First-principles data

compound, symmetry, case, expt., method, remark, result
TlAcOF2, P4/nmm, -, -, vdW-DF-cx, -, crystal density 8.28 g/cm3; ΔE vs. competing phases 52 meV per atom
TiHgBi2O6, R3, (11-20) slab, -, r²SCAN+rVV10, -, ionisation energy I at the semilocal level 6.16 eV; electron affinity χ from a semilocal functional 3.67 eV
zirconium tin carbide MAX phase, P63/mmc, (0001) slab, -, r²SCAN+rVV10, -, surface energy γ 2.17 J/m^2
osmium diantimonide, Pnnm, (001) slab, -, r²SCAN+rVV10, -, work function φ 4.55 eV
"NV⁻ in 3C-SiC with side C+C+C at (−2, −2, +1)% strain", -, -, -, our DFT code (PBE), -, zero-phonon line energy 1.103 eV
N2/NaF(001) (ε = −1%), -, -, -, CCSD(T) embedded in MP2 and periodic PBE-D3, -, binding energy 0.0747 eV
InAs on −1%-strained Al3GaSb4 (cation first), -, -, -, PBEsol, -, magnitude of the barrier-layer strain ε_b 0.0323 %
ScOI, C2/m, -, -, HSE06, -, calculated minimum direct band gap 3.30 eV
Ir3Lu5, P63/mcm, -, -, r2SCAN, -, crystal density 13.97 g/cm3; ΔE vs. competing phases 39 meV per atom; atomisation energy per atom 6.27 eV per atom; total density of states (TDOS) at E_F 0.45 per eV per atom
defect chalcopyrite zinc gallium sulfide, -, -, "density 3.8 g/cm³ (defect chalcopyrite, structure assignment uncertain)", r²SCAN+rVV10, -, crystal density 3.84 g/cm3; ΔE vs. competing phases -32 meV per atom; atomisation energy per atom 3.76 eV per atom
"HfO2: monoclinic HfO2 with 1 F, 3 O and 1 Si added, and 1 Hf removed, in charge state −1, structure a2db5b", -, -, -, our DFT code (PBEsol), -, E − E_initial -1.61 eV
ThN2H2, P21, -, -, r²SCAN+rVV10, -, net magnetic moment μ 0.00 μB/atom
Si(BO3)Cl, P21, -, -, r²SCAN+rVV10, -, crystal density 2.12 g/cm3; atomisation energy per atom 5.99 eV per atom
Sr2MgGe2O7, P-421m, -, -, r2SCAN, -, calculated minimum direct band gap 4.48 eV
AlLi3Se3, Pm, arsenic substituting for selenium (As_Se), -, "r²SCAN, against HSE06's band edges", -, position of the defect's donor level below E_CBM 2.80 eV; acceptor transition level relative to the valence band maximum 0.94 eV; depth of the defect's deepest level from the nearer band edge 0.94 eV
PtNiGe, P-62m, -, -, r2SCAN, -, crystal density 13.35 g/cm3; ΔE vs. competing phases 29 meV per atom; atomisation energy per atom 5.08 eV per atom; total density of states (TDOS) at E_F 0.25 per eV per atom
FeZrAs, P-62m, -, -, r2SCAN, -, crystal density 7.76 g/cm3; ΔE vs. competing phases 116 meV per atom; atomisation energy per atom 5.18 eV per atom; total density of states (TDOS) at E_F 0.38 per eV per atom
CrV, P4/nmm, "(110) slab, no spin", -, PBE, -, work function φ 4.69 eV
PtRu2Zr2Ge2, P-4m2, no spin, -, r2SCAN, -, average volume per atom 17.5 A^3/atom
NbSiAs, P4/nmm, -, -, r2SCAN, -, net magnetic moment μ 0.00 μB/atom
CdGeS3, Cc, -, -, r2SCAN, -, net magnetic moment μ 0.00 μB/atom
MgErNaCl6, C2, -, -, r²SCAN+rVV10, 4f levels left out, calculated minimum direct band gap 5.77 eV
Zn impurity in Ag at 350 °C and +0.7 GPa, -, -, -, VASP (PBE), positive pressure is hydrostatic tension, solute-vacancy binding energy E_b 0.0136 eV; ΔV_rel(solute) -2.96 Å³; frequency prefactor 1.09 THz; log₁₀ solute diffusivity (cm²/s) -12.27
"GeH3(OMe), 200 °C", -, -, -, B3LYP-D3(BJ) saddle energies with OrbMol vibrations in transition-state theory and a hole-coating simulation, -, "log10 of the exposure required for full coverage of the hole, in Pa·s 9.13"